Simulation summary

AgGdO₂ (space group P6₃/mmc) by HSE06 => total magnetic moment per atom 1.75 μ_B/atom
PbIrBaO₆ (space group P312) by PBEsol => total magnetic moment per atom 0.10 μ_B/atom
Cd2CoC10N4O8H14Cl4 (space group P-1) by r2SCAN+rVV10 => total magnetic moment per atom 0.07 μ_B/atom
Au₂Pt₉Mn (space group P4/mmm) by BEEF-vdW => total magnetic moment per atom 0.39 μ_B/atom
C₁₀H₂₄Cu₂N₄O₈ (space group P-1), P = 4 GPa by TPSS (remark: not the ground state) => total magnetic moment per atom 0.00 μ_B/atom
MnMo7 (space group P4/mmm), +0.8% biaxial strain in the (100) plane by LDA => total magnetic moment per atom 0.06 μ_B/atom
FePd4 (space group I4/m), spins 120° spiral by PBEsol => total magnetic moment per atom 0.00 μ_B/atom
Al₂FeSc (space group Cmcm), ferromagnetic (100) sheets with alternating magnetization by optPBE-vdW => total magnetic moment per atom 0.00 μ_B/atom
BiCrO₃ (space group Pm-3m) by LAK => total magnetic moment per atom 0.00 μ_B/atom [measured: BiCrO3 (C2/c): saturation moment per atom = 0.01 μB (in a saturating field, approximate weak net moment of antiferromagnet, below 120 K)]
VF₃ (space group C2/m) by HSE06+D3(BJ) => total magnetic moment per atom 0.50 μ_B/atom
CdVBr₄ (space group C2/m), 120-degree spiral spin configuration by PBEsol+U => total magnetic moment per atom 0.00 μ_B/atom
Au₆TiY₂ (space group P6/mmm) by r2SCAN => total magnetic moment per atom 0.17 μ_B/atom
TiFe₂Y₄O₁₀ (space group I4/mmm) by r2SCAN => total magnetic moment per atom 0.00 μ_B/atom
CeAu2Sn2 (space group I4/mmm) by PBEsol (remark: doubtful) => total magnetic moment per atom 0.19 μ_B/atom
NiCoCu₆ (space group P-6m2) by MGGAC => total magnetic moment per atom 0.27 μ_B/atom
Fe3CoMn2 (space group C2/m), +1.6% biaxial strain in the (001) plane by OFR2 (remark: doubtful) => total magnetic moment per atom 0.23 μ_B/atom
PdPtCo₂ (space group Pmmm) by LDA => total magnetic moment per atom 1.08 μ_B/atom
VSnS₃Se (space group Pm) by rVV10 => total magnetic moment per atom 0.12 μ_B/atom
Rh₆CrY (space group P4/mmm), using the YCrPt₆ cell parameters by LDA => total magnetic moment per atom 0.00 μ_B/atom
Pt5Ni7 (space group C222) by PBEsol => total magnetic moment per atom 0.49 μ_B/atom
FeIr₄ (space group C2/m), P = 8 GPa by LDA => total magnetic moment per atom 0.00 μ_B/atom
V₂Sc₂O₇ (space group C2/m), ferromagnetic by LDA+U => total magnetic moment per atom 0.18 μ_B/atom
C₄H₁₂CuN₂O₄ (space group P2₁/c), P = 2 GPa by rVV10 => total magnetic moment per atom 0.04 μ_B/atom
UGe₂ (space group Cmmm), (100) biaxial strain, ε = +1.5% by LDA => total magnetic moment per atom 0.49 μ_B/atom [measured: unstrained UGe2 (Cmmm): saturation moment per atom = 0.5 μB]